Calculated properties

SnSSe (space group C2/m), sheet, 1 layer; PBE+D3(BJ); electron affinity: 5.29 eV
NaYF4, (11-20) film, about 8 Å thick ({110} on the underlying cubic axes); HSEsol; electron affinity: 1.07 eV
Mg4SeTe3 (space group Cm, monoclinic), (010) surface plane, 4.5 Å slab; DFT-LDA; electron affinity: 3.15 eV
B1 YN, (110) surface plane, 10.3 Å slab; HSE06 hybrid DFT; electron affinity: 1.91 eV
KInTe2 (space group I4/mcm, tetragonal), (101) surface plane, 11.3 Å slab; HSE06@PBE; electron affinity: 3.30 eV
GeBiSbTe3Se, sheet; HSE06@PBE; electron affinity: 4.16 eV
TiSiO4 (space group Cmmm, orthorhombic), (010) surface plane, 6.3 Å slab; HSE03; electron affinity: 5.95 eV
c-BN, (110) surface plane, 8.9 Å slab; HSE06@PBE; electron affinity: 3.79 eV [measured: BN (cubic, F-43m): electron affinity = -0.3 eV]